{"formula": "a shorted capacitor of monoclinic (P21/c) Hf0.5Zr0.5O2 (001) between W(110) electrodes", "case": "8 cation planes thick, ordered alloy, clamped to the polar phase's lattice, twofold axis a along the polar phase's long axis, bcc W strained to fit the film, abrupt single-domain model, planes counted from an interface, mean of both sides", "xc": "r2SCAN+rVV10", "remark": "not checked against measurements", "mean cation Bader charge q_Bader in cation plane 1 [e]": 2.41, "mean cation Bader charge q_Bader in cation plane 2 [e]": 2.66, "mean cation Bader charge q_Bader in cation plane 3 [e]": 2.66, "mean cation Bader charge q_Bader in cation plane 4 [e]": 2.66}
{"formula": "tetragonal (P4mm) BaTiO₃(001) sandwiched between SrO-terminated SrRuO₃(001) electrodes under short-circuit conditions", "case": "monodomain ferroelectric of 17 cation planes with TiO₂ terminations, biaxially strained by -2.2%, cubic-perovskite-type SrRuO₃ epitaxially strained to it, atomically sharp interfaces, planes counted from the interface with negative bound polarization charge", "xc": "r2SCAN+rVV10", "remark": "not checked against measurements", "mean cation Bader charge q_Bader in cation plane 1 [e]": 2.30, "mean cation Bader charge q_Bader in cation plane 2 [e]": 1.56, "mean cation Bader charge q_Bader in cation plane 3 [e]": 2.28, "mean cation Bader charge q_Bader in cation plane 4 [e]": 1.56, "mean cation Bader charge q_Bader in cation plane 5 [e]": 2.28, "mean cation Bader charge q_Bader in cation plane 6 [e]": 1.56}
{"formula": "CoAl(001)/BaTiO₃(001)/CoAl(001) capacitor (P4mm film, Co-terminated electrodes) under short-circuit boundary conditions", "case": "monodomain ferroelectric of 17 cation planes with BaO terminations, CsCl-type CoAl epitaxially strained to it, atomically sharp interfaces, planes counted from the interface with negative bound polarization charge", "xc": "r2SCAN+rVV10", "remark": "not checked against measurements", "mean cation Bader charge q_Bader in cation plane 1 [e]": 1.43, "mean cation Bader charge q_Bader in cation plane 2 [e]": 2.29, "mean cation Bader charge q_Bader in cation plane 3 [e]": 1.56, "mean cation Bader charge q_Bader in cation plane 4 [e]": 2.30, "mean cation Bader charge q_Bader in cation plane 5 [e]": 1.56, "mean cation Bader charge q_Bader in cation plane 6 [e]": 2.30}
{"formula": "wurtzite-phase Al₀.₆₇Sc₀.₃₃N (0001) layer between two grounded Al-terminated RhAl (001) contacts", "case": "8 cation planes thick, ordered alloy with zigzag chains of the rarer cation, CsCl-type RhAl strained to fit the film, abrupt single-domain model, planes counted from the interface that the polarization points away from", "xc": "r2SCAN+rVV10", "remark": "not checked against measurements; the electrode is strained by up to 5.3%", "mean cation Bader charge q_Bader in cation plane 1 [e]": 2.20, "mean cation Bader charge q_Bader in cation plane 2 [e]": 2.22, "mean cation Bader charge q_Bader in cation plane 3 [e]": 2.22, "mean cation Bader charge q_Bader in cation plane 4 [e]": 2.22, "mean cation Bader charge q_Bader in cation plane 5 [e]": 2.22, "mean cation Bader charge q_Bader in cation plane 6 [e]": 2.22}